Calculated properties

short-circuited Mo(110)/Hf<sub>0.5</sub>Zr<sub>0.5</sub>O<sub>2</sub>(001)/Mo(110) capacitor with a polar Pca2_1 film, 8 cation planes thick, ordered alloy, bcc Mo strained to fit the film, abrupt single-domain model, polarization counted from cubic fluorite, polarized from bottom to top, with one O vacancy between cation planes 6 and 7 from the bottom, on a site that is fourfold in the bulk, one per 79 Å², neutral cell | RPBE on r2SCAN+rVV10 geometries (remark: not checked against measurements) | uncorrected vacancy formation energy referenced to O<sub>2</sub> at 0 K 5.21 eV